{"formula": "amorphous HfO2 network", "case": "one H2 molecule, bottleneck of one cell, ring = 4 Hf + 4 O, d(bottleneck center–nearest atom) = 1.61 Å in the unperturbed host, guest–host d_min = 1.82 Å for H···O", "xc": "r²SCAN on r²SCAN+rVV10 geometries", "remark": "not checked against measurements; a learned potential made the glass; for the intact gas, which may also react with the glass", "energy barrier for permeation from the gas phase to the highest saddle point on the most favourable path through the glass [eV]": 2.06, "activation energy for diffusion, from the most stable site to the top of the easiest path through the glass [eV]": 1.82}
{"formula": "amorphous GeS2 network", "case": "one Ar atom, bottleneck of one cell, ring = 9 Ge + 9 S, d(bottleneck center–nearest atom) = 2.43 Å in the unperturbed host, guest–host d_min = 3.12 Å for Ar···S", "xc": "PBE0-D3(BJ) on r²SCAN+rVV10 geometries", "remark": "not checked against measurements; a learned potential made the glass; the top is approximate, as no saddle converged", "energy barrier for permeation from the gas phase to the highest saddle point on the most favourable path through the glass [eV]": 0.31, "activation energy for diffusion, from the most stable site to the top of the easiest path through the glass [eV]": 0.55}
{"formula": "amorphous Si4O5N2 network", "case": "one triplet O2 molecule, at the bottleneck of one cell, ring of 7 Si, 3 N and 4 O atoms, centered 2.1 Å from the nearest atom of the unperturbed glass, shortest contact O–O 2.40 Å", "xc": "r²SCAN+rVV10", "remark": "not checked against measurements; a learned potential made the glass; the search can miss sites where the gas takes an electron or reacts", "energy barrier for permeation from the gas phase to the highest saddle point on the most favourable path through the glass [eV]": 1.66, "activation energy for diffusion, from the most stable site to the top of the easiest path through the glass [eV]": 1.88, "ΔZPE (permeation barrier) [eV]": 0.06}
{"formula": "amorphous SiO2 of ordinary density, built by bond switching", "case": "one Kr atom, at one cell's bottleneck, in a ring of 7 Si and 7 O atoms, centred 2.27 Å from the nearest atom of the undisturbed glass, closest contact Kr to O 2.65 Å", "xc": "PBE0-D3(BJ) on r²SCAN+rVV10 geometries", "remark": "the same calculation in r2SCAN+rVV10 missed its lab check on average over such films; the glass is a bond-switching model", "energy barrier for permeation from the gas phase to the highest saddle point on the most favourable path through the glass [eV]": 1.40, "activation energy for diffusion, from the most stable site to the top of the easiest path through the glass [eV]": 1.73}